gas-phase reaction GeH3(NMe2) → GeH3 + NMe2 by a collision-limit estimate on CCSD(T)//PBE0-D3(BJ) (remark: not checked against measurements) => log10 of an upper bound on the high-pressure rate constant in s⁻¹ at 200 °C -14.6, log10 of an upper bound on the high-pressure rate constant in s⁻¹ at 300 °C -8.8, log10 of an upper bound on the high-pressure rate constant in s⁻¹ at 400 °C -4.8
gas-phase reaction [BH2I]2 → 2 BH2I by a collision-limit estimate on PBE0-D3(BJ) (remark: not checked against measurements) => log10 of an upper bound on the high-pressure rate constant in s⁻¹ at 200 °C 4.4, log10 of an upper bound on the high-pressure rate constant in s⁻¹ at 300 °C 6.8, log10 of an upper bound on the high-pressure rate constant in s⁻¹ at 400 °C 8.5
the gas-phase reaction ZnMe(SiMe3) → ZnMe + SiMe3 by a collision-limit estimate on ωB97M(2)//PBE0-D3(BJ) (remark: not checked against measurements) => log10 of an upper bound on the high-pressure rate constant in s⁻¹ at 200 °C -13.5, log10 of an upper bound on the high-pressure rate constant in s⁻¹ at 300 °C -8.0, log10 of an upper bound on the high-pressure rate constant in s⁻¹ at 400 °C -4.1
gas-phase reaction ZnCl(NMe2) → Zn(NMe2) + Cl by a collision-limit estimate on r2SCAN-D4//PBE0-D3(BJ) (remark: not checked against measurements) => log10 of an upper bound on the high-pressure rate constant in s⁻¹ at 200 °C -31.3, log10 of an upper bound on the high-pressure rate constant in s⁻¹ at 300 °C -22.9, log10 of an upper bound on the high-pressure rate constant in s⁻¹ at 400 °C -16.9
gas-phase reaction GeCl3(acac) → GeCl3 + acac, acac: acetylacetonato by a collision-limit estimate on r2SCAN-D4//PBE0-D3(BJ) (remark: not checked against measurements) => log10 of an upper bound on the high-pressure rate constant in s⁻¹ at 200 °C -9.7, log10 of an upper bound on the high-pressure rate constant in s⁻¹ at 300 °C -4.4, log10 of an upper bound on the high-pressure rate constant in s⁻¹ at 400 °C -0.7
gas-phase reaction SnCl2(PMe3) → SnCl2 + PMe3 by a collision-limit estimate on ωB97M(2)//PBE0-D3(BJ) (remark: not checked against measurements) => log10 of an upper bound on the high-pressure rate constant in s⁻¹ at 200 °C 6.5, log10 of an upper bound on the high-pressure rate constant in s⁻¹ at 300 °C 8.6, log10 of an upper bound on the high-pressure rate constant in s⁻¹ at 400 °C 10.0
the gas-phase reaction AlFCl2 → AlCl2 + F by a collision-limit estimate on r2SCAN-D4//PBE0-D3(BJ) (remark: not checked against measurements) => log10 of an upper bound on the high-pressure rate constant in s⁻¹ at 200 °C -51.9, log10 of an upper bound on the high-pressure rate constant in s⁻¹ at 300 °C -39.9, log10 of an upper bound on the high-pressure rate constant in s⁻¹ at 400 °C -31.5
gas-phase reaction Ir(Me-amd)(C2H4)2 → Ir(Me-amd)(C2H4) + C2H4, Me-amd: N,N'-dimethylacetamidinato by a collision-limit estimate on ωB97M-V//PBE0-D3(BJ) (remark: not checked against measurements) => log10 of an upper bound on the high-pressure rate constant in s⁻¹ at 200 °C -3.0, log10 of an upper bound on the high-pressure rate constant in s⁻¹ at 300 °C 0.8, log10 of an upper bound on the high-pressure rate constant in s⁻¹ at 400 °C 3.4
gas-phase reaction Rh(acac)(C2H4)2 → Rh(C2H4)2 + acac, acac: acetylacetonato by a collision-limit estimate on PBE0-D3(BJ) (remark: not checked against measurements) => log10 of an upper bound on the high-pressure rate constant in s⁻¹ at 200 °C -17.3, log10 of an upper bound on the high-pressure rate constant in s⁻¹ at 300 °C -10.5, log10 of an upper bound on the high-pressure rate constant in s⁻¹ at 400 °C -5.8
gas-phase reaction Ir(MeCp)(C4H6) → Ir(C4H6) + MeCp, C4H6: butadiene by a collision-limit estimate on ωB97M-V//PBE0-D3(BJ) (remark: not checked against measurements) => log10 of an upper bound on the high-pressure rate constant in s⁻¹ at 200 °C -36.9, log10 of an upper bound on the high-pressure rate constant in s⁻¹ at 300 °C -26.8, log10 of an upper bound on the high-pressure rate constant in s⁻¹ at 400 °C -19.7
gas-phase reaction Y(SH)3 → Y(SH)2 + SH by a collision-limit estimate on ωB97M(2)//PBE0-D3(BJ) (remark: not checked against measurements) => log10 of an upper bound on the high-pressure rate constant in s⁻¹ at 200 °C -25.4, log10 of an upper bound on the high-pressure rate constant in s⁻¹ at 300 °C -17.9, log10 of an upper bound on the high-pressure rate constant in s⁻¹ at 400 °C -12.6
gas-phase reaction SiMe3(hmds) → SiMe3 + hmds, hmds: bis(trimethylsilyl)amido by a collision-limit estimate on ωB97M(2)//PBE0-D3(BJ) (remark: not checked against measurements) => log10 of an upper bound on the high-pressure rate constant in s⁻¹ at 200 °C -29.0, log10 of an upper bound on the high-pressure rate constant in s⁻¹ at 300 °C -20.1, log10 of an upper bound on the high-pressure rate constant in s⁻¹ at 400 °C -13.9
the gas-phase reaction BCl2(NH2) → BCl2 + NH2 by a collision-limit estimate on CCSD(T)//PBE0-D3(BJ) (remark: not checked against measurements) => log10 of an upper bound on the high-pressure rate constant in s⁻¹ at 200 °C -42.9, log10 of an upper bound on the high-pressure rate constant in s⁻¹ at 300 °C -32.1, log10 of an upper bound on the high-pressure rate constant in s⁻¹ at 400 °C -24.6
gas-phase reaction SnMe3(OMe) → SnMe2(OMe) + Me by a collision-limit estimate on CCSD(T)//PBE0-D3(BJ) (remark: not checked against measurements) => log10 of an upper bound on the high-pressure rate constant in s⁻¹ at 200 °C -13.5, log10 of an upper bound on the high-pressure rate constant in s⁻¹ at 300 °C -7.9, log10 of an upper bound on the high-pressure rate constant in s⁻¹ at 400 °C -4.0
gas-phase reaction PdCl2(PMe3)2 → PdCl(PMe3)2 + Cl by a collision-limit estimate on CCSD(T)//PBE0-D3(BJ) (remark: not checked against measurements) => log10 of an upper bound on the high-pressure rate constant in s⁻¹ at 200 °C -22.0, log10 of an upper bound on the high-pressure rate constant in s⁻¹ at 300 °C -15.1, log10 of an upper bound on the high-pressure rate constant in s⁻¹ at 400 °C -10.2
gas-phase reaction WO2Br2 → WO2Br + Br by a collision-limit estimate on CCSD(T)//PBE0-D3(BJ) (remark: not checked against measurements) => log10 of an upper bound on the high-pressure rate constant in s⁻¹ at 200 °C -24.5, log10 of an upper bound on the high-pressure rate constant in s⁻¹ at 300 °C -17.2, log10 of an upper bound on the high-pressure rate constant in s⁻¹ at 400 °C -12.1
gas-phase reaction Mn(acac)2 → Mn(acac) + acac, acac: acetylacetonato by a collision-limit estimate on ωB97M(2)//PBE0-D3(BJ) (remark: not checked against measurements) => log10 of an upper bound on the high-pressure rate constant in s⁻¹ at 200 °C -27.8, log10 of an upper bound on the high-pressure rate constant in s⁻¹ at 300 °C -19.3, log10 of an upper bound on the high-pressure rate constant in s⁻¹ at 400 °C -13.4
gas-phase reaction BBr2 → BBr + Br by a collision-limit estimate on ωB97M(2)//PBE0-D3(BJ) (remark: not checked against measurements) => log10 of an upper bound on the high-pressure rate constant in s⁻¹ at 200 °C -14.6, log10 of an upper bound on the high-pressure rate constant in s⁻¹ at 300 °C -9.4, log10 of an upper bound on the high-pressure rate constant in s⁻¹ at 400 °C -5.7
gas-phase reaction SiF3(NSi2H6) → SiF3 + NSi2H6, NSi2H6: disilylamido by a collision-limit estimate on PBE0-D3(BJ) (remark: not checked against measurements) => log10 of an upper bound on the high-pressure rate constant in s⁻¹ at 200 °C -35.0, log10 of an upper bound on the high-pressure rate constant in s⁻¹ at 300 °C -25.4, log10 of an upper bound on the high-pressure rate constant in s⁻¹ at 400 °C -18.8
the gas-phase reaction AlMe2(CF3) → AlMe2 + CF3 by a collision-limit estimate on r2SCAN-D4//PBE0-D3(BJ) (remark: not checked against measurements) => log10 of an upper bound on the high-pressure rate constant in s⁻¹ at 200 °C -16.8, log10 of an upper bound on the high-pressure rate constant in s⁻¹ at 300 °C -10.7, log10 of an upper bound on the high-pressure rate constant in s⁻¹ at 400 °C -6.5
gas-phase reaction Ru(dmpd)2 → Ru(dmpd) + dmpd, dmpd: 2,4-dimethylpentadienyl by a collision-limit estimate on CCSD(T)//PBE0-D3(BJ) (remark: not checked against measurements) => log10 of an upper bound on the high-pressure rate constant in s⁻¹ at 200 °C -32.2, log10 of an upper bound on the high-pressure rate constant in s⁻¹ at 300 °C -22.6, log10 of an upper bound on the high-pressure rate constant in s⁻¹ at 400 °C -16.0
gas-phase reaction CoCp(C4H6) → CoCp + butadiene, C4H6: butadiene by a collision-limit estimate on PBE0-D3(BJ) (remark: not checked against measurements) => log10 of an upper bound on the high-pressure rate constant in s⁻¹ at 200 °C -5.3, log10 of an upper bound on the high-pressure rate constant in s⁻¹ at 300 °C -0.9, log10 of an upper bound on the high-pressure rate constant in s⁻¹ at 400 °C 2.2
gas-phase reaction W(PF3)3 → W(PF3)2 + PF3 by a collision-limit estimate on ωB97M-V//PBE0-D3(BJ) (remark: not checked against measurements) => log10 of an upper bound on the high-pressure rate constant in s⁻¹ at 200 °C -7.6, log10 of an upper bound on the high-pressure rate constant in s⁻¹ at 300 °C -2.5, log10 of an upper bound on the high-pressure rate constant in s⁻¹ at 400 °C 1.0
gas-phase reaction Hf(NMe2)2(OH)2 → Hf(NMe2)2(OH) + OH by a collision-limit estimate on ωB97M-V//PBE0-D3(BJ) (remark: not checked against measurements) => log10 of an upper bound on the high-pressure rate constant in s⁻¹ at 200 °C -43.3, log10 of an upper bound on the high-pressure rate constant in s⁻¹ at 300 °C -32.8, log10 of an upper bound on the high-pressure rate constant in s⁻¹ at 400 °C -25.4
gas-phase reaction Ga(allyl)Me2 → GaMe2 + allyl by a collision-limit estimate on r2SCAN-D4//PBE0-D3(BJ) (remark: not checked against measurements) => log10 of an upper bound on the high-pressure rate constant in s⁻¹ at 200 °C -6.4, log10 of an upper bound on the high-pressure rate constant in s⁻¹ at 300 °C -2.1, log10 of an upper bound on the high-pressure rate constant in s⁻¹ at 400 °C 1.0
the gas-phase reaction [BH2(NH2)]2 → 2 BH2(NH2) by a collision-limit estimate on ωB97M(2)//PBE0-D3(BJ) (remark: not checked against measurements) => log10 of an upper bound on the high-pressure rate constant in s⁻¹ at 200 °C 12.0
the gas-phase reaction ZnH(NMe2) → ZnH + NMe2 by a collision-limit estimate on ωB97M-V//PBE0-D3(BJ) (remark: not checked against measurements) => log10 of an upper bound on the high-pressure rate constant in s⁻¹ at 200 °C -13.8, log10 of an upper bound on the high-pressure rate constant in s⁻¹ at 300 °C -8.3, log10 of an upper bound on the high-pressure rate constant in s⁻¹ at 400 °C -4.4
gas-phase reaction [Sn(OH)4]2 → 2 Sn(OH)4 by a collision-limit estimate on ωB97M(2)//PBE0-D3(BJ) (remark: not checked against measurements) => log10 of an upper bound on the high-pressure rate constant in s⁻¹ at 200 °C 6.7, log10 of an upper bound on the high-pressure rate constant in s⁻¹ at 300 °C 9.1, log10 of an upper bound on the high-pressure rate constant in s⁻¹ at 400 °C 10.8
the gas-phase reaction SiPh(OMe)3 → Si(OMe)3 + Ph by a collision-limit estimate on PBE0-D3(BJ) (remark: not checked against measurements) => log10 of an upper bound on the high-pressure rate constant in s⁻¹ at 200 °C -27.8, log10 of an upper bound on the high-pressure rate constant in s⁻¹ at 300 °C -19.5, log10 of an upper bound on the high-pressure rate constant in s⁻¹ at 400 °C -13.6
gas-phase reaction AlH2(NEtMe) → AlH(NEtMe) + H by a collision-limit estimate on ωB97M(2)//PBE0-D3(BJ) (remark: not checked against measurements) => log10 of an upper bound on the high-pressure rate constant in s⁻¹ at 200 °C -23.6, log10 of an upper bound on the high-pressure rate constant in s⁻¹ at 300 °C -16.6, log10 of an upper bound on the high-pressure rate constant in s⁻¹ at 400 °C -11.7
gas-phase reaction RhCp(CO)(OH2) → RhCp(CO) + H2O by a collision-limit estimate on ωB97M(2)//PBE0-D3(BJ) (remark: not checked against measurements; a ground state's spin is unsure) => log10 of an upper bound on the high-pressure rate constant in s⁻¹ at 200 °C 8.1, log10 of an upper bound on the high-pressure rate constant in s⁻¹ at 300 °C 9.7, log10 of an upper bound on the high-pressure rate constant in s⁻¹ at 400 °C 10.7
gas-phase reaction B(NMe2) → B + NMe2 by a collision-limit estimate on PBE0-D3(BJ) (remark: not checked against measurements) => log10 of an upper bound on the high-pressure rate constant in s⁻¹ at 200 °C -37.5, log10 of an upper bound on the high-pressure rate constant in s⁻¹ at 300 °C -27.9, log10 of an upper bound on the high-pressure rate constant in s⁻¹ at 400 °C -21.2